Calculated properties

Task: estimate the r²SCAN+rVV10 result for ordered In0.5Al0.5N (P3m1, #156).
Answer: density 5.49 g/cm³ and cohesive energy 4.78 eV/atom

Task: estimate the r2SCAN meta-GGA result for a (201) slab of intermetallic PdInSn (Cmce, #64).
Answer: surface energy 0.85 J/m2

Task: estimate the r2SCAN meta-GGA result for cesium copper vanadium telluride (CsCu2VTe4) (Ama2, #40).
Answer: formation energy -0.56 eV/atom

Task: estimate the PBE0 result for Ca15O32ScSi7Tl (Pm, #6).
Answer: magnetic moment 0.00 μB/atom